Computed values

compound  symmetry  system  theory  remark  result
reaction Rh(EtCp)(chd)* + O* → Rh(cyclo[C(CHCH3)CHCHCHCH])(chd)* + OH* on Rh(211)  -  chd: 1,3-cyclohexadiene  rev-vdW-DF2  this method puts whole depositions too far uphill  reaction energy with each species adsorbed separately -1.47 eV
non-crystalline In–Ga–Zn oxide with [In]:[Ga]:[Zn] = 1:3:6  -  H atom (neighbours Zn at 1.77 Å (which has 3 O), Zn at 1.84 Å (3 O), Zn at 1.84 Å (3 O); nearest O at 2.92 and 2.97 Å) at an O vacancy holding one H (charge +1; as H on metal; the missing O was bonded to 1 Ga and 3 Zn; nearest metals Zn at 1.7 Å, Zn at 1.9 Å, Zn at 2.2 Å, Ga at 2.9 Å and Zn at 2.9 Å)  HSE06 on r2SCAN geometries  such values missed their lab check, which had only other elements; a learned potential made the glass  electric quadrupole coupling constant C_Q of the ²H nucleus -0.043 MHz; η (EFG) 0.54
the reaction CH3Cl* → CH3* + Cl* on W(110)  -  -  rev-vdW-DF2  a structure isn't fully relaxed  d(C–Cl) at the transition state for the bond being cleaved 2.43 angstrom; imaginary frequency of the transition state (magnitude, rigid slab) 166 1/cm; Q_ads^TS (Bader, net) -0.48 e; zero-point energy contribution to the forward activation barrier -0.11 eV
Zr2Cd  I4/mmm  r2SCAN structure  PBEsol + Boltzmann transport with a constant mean free path  the same calculation in r2SCAN missed its lab check  Hall carrier concentration nH at 295 K (from the magnitude of the mean RH) 2.99 ×10²² cm⁻³; Hall mobility at 295 K normalized to a 1 nm mean free path 1.60 cm² V⁻¹ s⁻¹
Ga-Zn-O in the amorphous phase (Ga:Zn at. ratio 1:5)  -  O atom (bonded to 4 Zn; 3.13 Å from the defect) at an O vacancy holding two H (charge 0; as two H on metals; the missing O was bonded to 4 Zn; nearest metals Zn at 1.7 Å, Zn at 1.8 Å, Zn at 2.8 Å, Zn at 2.9 Å and Zn at 3.7 Å)  LAK on r2SCAN geometries  such values missed their lab check; a learned potential made the glass  nuclear quadrupole coupling constant C_Q of ¹⁷O 1.74 MHz
HfSiO4 (amorphous)  -  one Kr atom, at one cell's bottleneck, in a ring of 3 Hf, 4 Si and 7 O atoms, centred 1.6 Å from the nearest atom of the undisturbed glass, closest contact Kr to O 2.69 Å  rev-vdW-DF2 on r2SCAN+rVV10 geometries  not checked against measurements; a learned potential made the glass  activation energy for permeation, from the gas phase to the top of the easiest path through the glass 2.75 eV; energy barrier for diffusion along the easiest path through the glass (highest point minus lowest-energy site) 2.87 eV
ordered Sc0.125Al0.875N  Cm  Ni_Sc center, an ordered alloy  DFT (r2SCAN)  -  nickel Bader net charge at a total defect charge of +2 1.20 e; nickel Bader net charge at a total defect charge of +1 1.19 e; nickel Bader net charge at a total defect charge of 0 1.18 e; nickel Bader net charge at a total defect charge of -1 1.01 e; nickel Bader net charge at a total defect charge of -2 0.54 e
non-crystalline In–Ga–Zn oxide with [In]:[Ga]:[Zn] = 1:1:2  -  O atom (bonded to 1 In, 1 Ga and 2 Zn; 3.21 Å from the defect) at an O vacancy holding two H (charge 0; as two H on metals; the missing O was bonded to 1 In, 1 Ga and 2 Zn; nearest metals In at 1.9 Å, Zn at 2.4 Å, Zn at 2.4 Å, Ga at 2.7 Å and Zn at 3.4 Å)  LAK on r2SCAN geometries  such values missed their lab check; a learned potential made the glass; includes a lasting rearrangement of the glass  nuclear quadrupole coupling constant C_Q of ¹⁷O 2.80 MHz
IGZO  P2/m  Hf_In-V_Zn complex, Ga and Zn ordered in rows, charge 0, spin 1/2, on the In site with 6 O at a mean 2.19 Å, about C1 symmetry, nucleus: Hf with 7 O at 2.00 to 2.44 Å, part of the defect, 4.31 Å from the atom with the most spin  DD-PBE0 on HSE06 geometries  this charge is never the stable one  N↑ − N↓ in the atom's Voronoi cell 0.000 electrons
bare (0001) face of ruthenium  -  reaction CoCp(CO)2 → Co(C5H5)(CO)* + CO* (CoCp(CO)2 = dicarbonyl(cyclopentadienyl)cobalt) at a full inhibitor layer of acetylacetone (enol) (bound by Hacac → C5H7O2* + ½ H2; 2.5 per nm²), less one molecule per cell,, 1.57 nm² cell  rev-vdW-DF2//r2SCAN+rVV10  not checked against measurements; from a constrained structure, not a true saddle  ΔE‡ relative to the separated reactants -2.09 eV
gas-phase BCl3 + SiH3 → BCl2 + SiH3Cl abstraction transition state  -  doublet path  ωB97X-D3(BJ)  -  magnitude of the imaginary vibrational frequency 167 1/cm; length of the additional B-Si bond between the two reactants 2.47 angstrom; Mayer bond index of the additional B–Si bond joining the two reactants 0.36; Hirshfeld fragment charge (first reactant) -0.08 e; net unpaired spin population on the atoms from the first reactant 0.76
adsorbed O atom on the bare (0001) surface of cobalt  -  coverage 1.19 per nm²  vdW-DF2  the same calculation in r2SCAN+rVV10 missed its lab check  electronic adsorption energy ΔE_ads, exothermic negative -5.32 eV; E_ads (vs. ½ O2) -2.62 eV
Q³ α-cristobalite SiO2(101) surface (4.9 SiOH nm⁻²)  -  band of the antisymmetric deformation of CH3 bonded to N (mixed with the antisymmetric deformation of CH3 bonded to C; 4 modes per cell) at the reacting site after the step O-H* + Mo(NtBu)2(NMe2)2 → O-Mo(NtBu)2(NMe2)* + HNMe2, 1.6 nm² cell  DFT-PBEsol  not checked against measurements; the product may have lower forms  IR band intensity per simulation cell (electric field along the surface normal) 7.5 km/mol
gas-phase dissociation AsHPh⁻ → AsH⁻ + Ph  -  -  ωB97M-V//ωB97X-D3(BJ)  not checked against measurements  E_diss at 0 K 3.42 eV
SiO2 on Si(001) (model 2)  -  Si dangling bond (backed by three Si, a centre of the Pb family) near the interface, 1.3 Å into the Si from interface 2  HISS  one site in one model; the same calculation in HSE06 failed its lab check  0/-1 CTL with respect to the VBM of Si 1.07 eV
single Ti atom on freestanding 1H-MoSe2 monolayer with an Se divacancy formed by removing the top and bottom Se atoms of one column  -  at the transition state for passing through  r2SCAN+rVV10  -  absolute out-of-plane displacement from the sheet mid-plane 0.68 angstrom; Bader effective charge of Ti, positive for electron loss 1.33 e; Hirshfeld spin moment of Ti 0.00 μB; net spin magnetization 0 μB; shortest Ti-Se distance 2.31 angstrom; shortest Ti-Mo distance 2.32 angstrom